Computed values

Formula  Symmetry  Case  Functional  Remark  Result
marcasite-type RuSb₂  -  ε_biax = -1% in the (001) plane  PET-OMat-S+D3(BJ) (machine-learned potential)  -  min. optical phonon freq. at Γ (imag. as negative) 87.72 cm^-1
CoBC  P-6m2  -  MACE-MPA-0 (machine-learned potential)  -  min. optical phonon freq. at Γ (imag. as negative) -166.4 cm^-1
Mg₂TiSiO₆  R3  [0001] axis strained by +3%, remaining dimensions unchanged  MACE-MPA-0 (machine-learned potential)  -  min. optical phonon freq. at Γ (imag. as negative) 199.2 cm^-1
β-Sn3N4  P63/m  -  GGA-PBE  -  min. optical phonon freq. at Γ (imag. as negative) 56.43 cm^-1
δ′-NbN  -  ε_biax = +1% in the (0001) plane  PET-OMat-S (machine-learned potential)  -  min. optical phonon freq. at Γ (imag. as negative) 174.5 cm^-1
ordered InSb₀.₂₅P₀.₇₅  P-43m  -  DFT-LDA  -  min. optical phonon freq. at Γ (imag. as negative) 53.13 cm^-1
Ca₄CCl₄  I4/mmm  -  PET-OMAD-S (machine-learned potential)  -  min. optical phonon freq. at Γ (imag. as negative) 48.02 cm^-1
YAgTe₂  P-42₁m  -  GGA-PBEsol  -  min. optical phonon freq. at Γ (imag. as negative) 45.62 cm^-1
MoSTe  R3m  ε_biax = +3% in the (0001) plane, all other strains zero  PBE+D3(BJ)  -  min. optical phonon freq. at Γ (imag. as negative) 159.3 cm^-1
Ni₂ZnPb  Fm-3m  -  GGA-PBEsol  -  min. optical phonon freq. at Γ (imag. as negative) 114.0 cm^-1
ordered Ta₀.₅Nb₀.₅C  P-6m2  ε_biax = +1.6% in the (0001) plane  DFT-LDA  -  min. optical phonon freq. at Γ (imag. as negative) 206.1 cm^-1
Na₂WS₄  Fd-3m  -  PET-MAD-S 1.6 (machine-learned potential)  -  min. optical phonon freq. at Γ (imag. as negative) 52.28 cm^-1
HgBe₃S₃Se  P3m1  -  PET-OMat-S (machine-learned potential)  -  min. optical phonon freq. at Γ (imag. as negative) 32.87 cm^-1
ordered Si₀.₁₂₅Ge₀.₈₇₅  P3m1  -  r2SCAN meta-GGA  -  min. optical phonon freq. at Γ (imag. as negative) 53.91 cm^-1
SrCaScTcO₆  F-43m  -  MACE-MPA-0 (machine-learned potential)  -  min. optical phonon freq. at Γ (imag. as negative) -178.7 cm^-1
HfTaC₂  R-3m  -  GGA-PBEsol  -  min. optical phonon freq. at Γ (imag. as negative) 128.2 cm^-1
ScHfCu₂  P4/mmm  -  r2SCAN meta-GGA  -  min. optical phonon freq. at Γ (imag. as negative) 106.3 cm^-1
hcp Fe  P63/mmc  +1.5% biaxial strain in the (0001) plane  GGA-PBE  -  min. optical phonon freq. at Γ (imag. as negative) 235.6 cm^-1
ordered MgS₀.₅Se₀.₅  P-4m2  ε_biax = +3.6% in the (001) plane  GGA-PBE  -  min. optical phonon freq. at Γ (imag. as negative) 111.6 cm^-1; ε_∞ (isotropic average) 4.385; polarization-averaged long-wavelength refractive index 2.094; birefringence n_∥ − n_⊥ relative to the optic axis -0.010
ordered AlAs₀.₅Sb₀.₅  R3m  ε_biax = +2.4% in the (10-10) plane  GGA-PBE  -  min. optical phonon freq. at Γ (imag. as negative) 61.52 cm^-1
SrAl₂HfO₆  R32  -  GGA-PBEsol  -  min. optical phonon freq. at Γ (imag. as negative) -227.6 cm^-1
LiBiTi₂O₆  P4/mmm  -  SevenNet-0+D3(BJ) (machine-learned potential)  -  min. optical phonon freq. at Γ (imag. as negative) -262.5 cm^-1
LaHfNO2  Pmma  -  MACE-MPA-0+D3(BJ) (machine-learned potential)  -  min. optical phonon freq. at Γ (imag. as negative) -223.9 cm^-1
Cd2PI  R3m  +1.5% biaxial strain in the (0001) plane  GGA-PBEsol  -  min. optical phonon freq. at Γ (imag. as negative) 33.62 cm^-1
Pb2TeS  P-4m2  -  GGA-PBE  -  min. optical phonon freq. at Γ (imag. as negative) 15.83 cm^-1
MgGeN₂  R-3m  ε_biax = -1% in the (0001) plane  MACE-MPA-0+D3(BJ) (machine-learned potential)  -  min. optical phonon freq. at Γ (imag. as negative) 201.6 cm^-1
Pb2BiTaO6  Pmm2  -  rVV10  -  min. optical phonon freq. at Γ (imag. as negative) -127.6 cm^-1
HfNbC2  P4/mmm  -1.6% biaxial strain in the (100) plane  GGA-PBE  -  min. optical phonon freq. at Γ (imag. as negative) 190.6 cm^-1
Be₂ZnCd₃O₆  P1  -  SevenNet-0+D3(BJ) (machine-learned potential)  -  min. optical phonon freq. at Γ (imag. as negative) 59.92 cm^-1
CsVBr₃  P6₃/mmc  ε_biax = +3% in the (10-10) plane  GGA-PBEsol  not the ground state  min. optical phonon freq. at Γ (imag. as negative) 17.57 cm^-1
hcp Co  -  ε_biax = +2.4% in the (0001) plane, all other strains zero  MEAM (force field)  -  min. optical phonon freq. at Γ (imag. as negative) 155.3 cm^-1
Se  P3121  -  GGA-PBE  doubtful: it relaxed to a cell whose proportions differ from the given one's by over 8%  min. optical phonon freq. at Γ (imag. as negative) 89.42 cm^-1